First-principles data

r²SCAN+rVV10 predicts that neutral Au on the As site (Au_As) (site 1 of 2) in Sr8AuAs5 [I-4] (periodic cell with 28 atoms) has a largest single-site spin moment (m_max) of 0.130 Bohr magnetons.

rVV10 gives a Bi atom occupying a Mn lattice site (Bi_Mn) in K2MnH6 [Fm-3m] (sublattice concentration 1/4) a largest single-site spin moment (m_max) of 3.019 Bohr magnetons.

PBEsol+D3(BJ) predicts that Rb5SrK2Zn4Ge4 [P1] (dopants on nearby sites) has a largest single-site spin moment (m_max) of 0.000 Bohr magnetons.

vdW-DF predicts that K2CuNiF6 [I4/mmm] has a largest single-site spin moment (m_max) of 1.380 Bohr magnetons.